DFT results

Q: What does r2SCAN+D3(BJ) give for Rb4TeSeS4 (Cm)?
A: The electron band mass is 0.59 mₑ.